Computed values

Q: What does HSE12s give for PbGe2Se3 (Cmcm, #63) (remark: doubtful: the cell and its end members may not have kept one structure)?
A: The mixing enthalpy with respect to P63/mmc PbSe and P63/mmc GeSe is 19.51 meV/atom.

Task: estimate the optPBE-vdW result for PbGe5Se6 (P-62m, #189) (remark: doubtful: it includes the strain energy of another functional's geometry).
Answer: mixing enthalpy with respect to P63/mmc PbSe and P63/mmc GeSe 11.54 meV/atom